DFT results

| Crystal | Case | Method | Remark | Result |
|---|---|---|---|---|
| clean TiN (100) facet | MoOF4 adsorbed on a full inhibitor layer of acetic acid (bound by AcOH → C2H3O2* + ½ H2; 5.6 per nm²), less one molecule per cell,, 1.78 nm² cell | transition-state theory on r2SCAN+rVV10 | not checked against measurements; with estimated vibrations | Arrhenius desorption activation energy of the intact molecule at 400 °C 3.40 eV; log10(A_des / s⁻¹) for molecular desorption at 400 °C 18.4; 250 °C rate constant for desorption as the intact molecule, as log10(k/s⁻¹) -14.4; 400 °C rate constant for desorption as the intact molecule, as log10(k/s⁻¹) -7.1; 550 °C rate constant for desorption as the intact molecule, as log10(k/s⁻¹) -2.4 |
| a-Al₂O₃ with an OH site density of 7.2 sites/nm² | Mo(C6H6)2 adsorbed on a full inhibitor layer of (dimethylamino)trimethylsilane (bound by SiMe3(NMe2) + H* → SiC3H9* + C2H7N; 2.7 per nm²), 1.11 nm² cell | transition-state theory on optB88-vdW//r2SCAN+rVV10 | not checked against measurements; a structure isn't fully relaxed; one patch of a glass that a learned potential made; the slab has a lower form; with estimated vibrations | Arrhenius desorption activation energy of the intact molecule at 250 °C 0.71 eV; 150 °C rate constant for desorption as the intact molecule, as log10(k/s⁻¹) 7.9; 250 °C rate constant for desorption as the intact molecule, as log10(k/s⁻¹) 9.6; 350 °C rate constant for desorption as the intact molecule, as log10(k/s⁻¹) 10.7 |
| model native oxide of W: a-WO₃, 4.1 OH nm⁻² | MoO2Cl2 adsorbed on a full inhibitor layer of ethanol (bound by EtOH + OH* → C2H5O* + H2O; 3.4 per nm²), less one molecule per cell,, 1.46 nm² cell | transition-state theory on optB88-vdW//r2SCAN+rVV10 | not checked against measurements; one patch of a glass that a learned potential made; with estimated vibrations | Arrhenius desorption activation energy of the intact molecule at 400 °C 0.73 eV; 250 °C rate constant for desorption as the intact molecule, as log10(k/s⁻¹) 10.8; 400 °C rate constant for desorption as the intact molecule, as log10(k/s⁻¹) 12.4 |
| clean Ru(0001) surface | (cyclopentadienyl)trimethoxohafnium adsorbed on a full inhibitor layer of butanethiol (bound by BuSH → C4H9S* + ½ H2; 5.7 per nm²), less one molecule per cell,, 1.57 nm² cell | transition-state theory on r2SCAN+rVV10 | not checked against measurements; with estimated vibrations | Arrhenius desorption activation energy of the intact molecule at 250 °C 0.62 eV; log10(A_des / s⁻¹) for molecular desorption at 250 °C 18.3; 150 °C rate constant for desorption as the intact molecule, as log10(k/s⁻¹) 10.9; 250 °C rate constant for desorption as the intact molecule, as log10(k/s⁻¹) 12.4 |
| clean Mo(110) surface | tricarbonyl(cycloheptatriene)molybdenum adsorbed on a full inhibitor layer of trimethoxy(propyl)silane (bound by Si(nPr)(OMe)3 → SiC5H13O2* + CH2O* + ½ H2; 2.0 per nm²), less one molecule per cell,, 1.54 nm² cell | transition-state theory on optB88-vdW//r2SCAN+rVV10 | not checked against measurements; a structure isn't fully relaxed; with estimated vibrations | Arrhenius desorption activation energy of the intact molecule at 250 °C 2.12 eV; 150 °C rate constant for desorption as the intact molecule, as log10(k/s⁻¹) -4.0; 250 °C rate constant for desorption as the intact molecule, as log10(k/s⁻¹) 0.9; 350 °C rate constant for desorption as the intact molecule, as log10(k/s⁻¹) 4.2 |
| clean W(110) surface | (cyclopentadienyl)tris(dimethylamido)hafnium adsorbed on a full inhibitor layer of trimethoxy(phenyl)silane (bound by SiPh(OMe)3 → SiC9H13O3* + ½ H2; 1.3 per nm²), less one molecule per cell,, 1.48 nm² cell | transition-state theory on r2SCAN+rVV10 | not checked against measurements; with estimated vibrations | Arrhenius desorption activation energy of the intact molecule at 250 °C 1.89 eV; log10(A_des / s⁻¹) for molecular desorption at 250 °C 24.0; 150 °C rate constant for desorption as the intact molecule, as log10(k/s⁻¹) 1.5; 250 °C rate constant for desorption as the intact molecule, as log10(k/s⁻¹) 5.8; 350 °C rate constant for desorption as the intact molecule, as log10(k/s⁻¹) 8.7 |
| amorphous Si3N4 with 4.3 NH2 and 4.3 NH per nm² | tetrakis(dimethylamido)hafnium adsorbed on a full inhibitor layer of butyltrihydroxysilane (bound by Si(nBu)(OH)3 + NH2* → SiC4H11O3* + NH3; 3.4 per nm²), less one molecule per cell,, 1.16 nm² cell | transition-state theory on r2SCAN+rVV10 | not checked against measurements; one patch of a glass that a learned potential made; the reference layer relaxed to a lower form; the slab has a lower form; with estimated vibrations | Arrhenius desorption activation energy of the intact molecule at 250 °C 1.16 eV; log10(A_des / s⁻¹) for molecular desorption at 250 °C 19.1; 150 °C rate constant for desorption as the intact molecule, as log10(k/s⁻¹) 5.3; 250 °C rate constant for desorption as the intact molecule, as log10(k/s⁻¹) 8.0; 350 °C rate constant for desorption as the intact molecule, as log10(k/s⁻¹) 9.7 |
| AlN(0001) fully covered by NH₂ and NH₃ in a 3:1 ratio, one per top Al site | trichloro(cyclopentadienyl)hafnium adsorbed, 1.00 nm² cell | transition-state theory on HSE06-D3(BJ)//r2SCAN+rVV10 | not checked against measurements; the polar slab has an unscreened field | Arrhenius desorption activation energy of the intact molecule at 250 °C 0.63 eV; 150 °C rate constant for desorption as the intact molecule, as log10(k/s⁻¹) 10.0; 250 °C rate constant for desorption as the intact molecule, as log10(k/s⁻¹) 11.4; 350 °C rate constant for desorption as the intact molecule, as log10(k/s⁻¹) 12.4; 450 °C rate constant for desorption as the intact molecule, as log10(k/s⁻¹) 13.0 |
| a-Ta₂O₅ with an OH site density of 4.7 sites/nm² | trichloro(cyclopentadienyl)hafnium adsorbed, 1.27 nm² cell | transition-state theory on optB88-vdW//r2SCAN+rVV10 | not checked against measurements; includes a surface proton's move; one patch of a glass that a learned potential made; the slab has a lower form | Arrhenius desorption activation energy of the intact molecule at 250 °C 1.89 eV; 150 °C rate constant for desorption as the intact molecule, as log10(k/s⁻¹) -3.8; 250 °C rate constant for desorption as the intact molecule, as log10(k/s⁻¹) 0.6; 350 °C rate constant for desorption as the intact molecule, as log10(k/s⁻¹) 3.5; 450 °C rate constant for desorption as the intact molecule, as log10(k/s⁻¹) 5.6 |
| a-SiO₂ with an OH site density of 4.1 sites/nm² | tetraisopropoxohafnium adsorbed on a full inhibitor layer of acetic acid (bound by AcOH + OH* → C2H3O2* + H2O; 3.4 per nm²), 1.45 nm² cell | transition-state theory on rev-vdW-DF2//r2SCAN+rVV10 | not checked against measurements; one patch of a glass that a learned potential made; the slab has a lower form; with estimated vibrations | Arrhenius desorption activation energy of the intact molecule at 250 °C 1.26 eV; 150 °C rate constant for desorption as the intact molecule, as log10(k/s⁻¹) 8.1; 250 °C rate constant for desorption as the intact molecule, as log10(k/s⁻¹) 11.0; 350 °C rate constant for desorption as the intact molecule, as log10(k/s⁻¹) 12.9 |
| a-HfO₂ with an OH site density of 6.7 sites/nm² | PH3 adsorbed, 1.19 nm² cell | transition-state theory on HSE06-D3(BJ)//r2SCAN+rVV10 | not checked against measurements; one patch of a glass that a learned potential made | Arrhenius desorption activation energy of the intact molecule at 250 °C 0.58 eV; 150 °C rate constant for desorption as the intact molecule, as log10(k/s⁻¹) 7.9; 250 °C rate constant for desorption as the intact molecule, as log10(k/s⁻¹) 9.3; 350 °C rate constant for desorption as the intact molecule, as log10(k/s⁻¹) 10.2; 450 °C rate constant for desorption as the intact molecule, as log10(k/s⁻¹) 10.8 |
| bare C54-phase TiSi₂(001) | MoCl5 adsorbed on a full inhibitor layer of aniline (bound by aniline → C6H6N* + H*; 4.5 per nm²), 1.57 nm² cell | transition-state theory on optB88-vdW//r2SCAN+rVV10 | not checked against measurements; the adsorbed precursor is ionized, so this holds only at about one per cell; the slab has a lower form; with estimated vibrations | Arrhenius desorption activation energy of the intact molecule at 400 °C 0.83 eV; 250 °C rate constant for desorption as the intact molecule, as log10(k/s⁻¹) 8.8; 400 °C rate constant for desorption as the intact molecule, as log10(k/s⁻¹) 10.6; 550 °C rate constant for desorption as the intact molecule, as log10(k/s⁻¹) 11.8 |